DFT results

Al replacing Ga, with added F, close to the interface of the a-SiO₂/a-InGaZnO₄ heterostructure, model no. 2 (in the amorphous InGaZnO₄, 6.4 Å away from interface 1) was studied in hybrid DFT (HSE06) (remark: one site in one model; the passivant doesn't stay bonded at the defect; this method missed its lab check), where its isotropic O-17 hyperfine coupling constant of the atom with the largest spin density, charge state 0 equals -44.0 MHz.
zinc substituting for aluminum near the interface of amorphous Al₂O₃ on amorphous InGaZn₄O₇ (distance to interface 1 = 5.2 Å, in a-Al₂O₃, O coordination number 4) was studied in hybrid DFT (HSE06) (remark: one site in one model; this method missed its lab check), where its isotropic O-17 hyperfine coupling constant of the atom with the largest spin density, charge state 0 equals -110.1 MHz.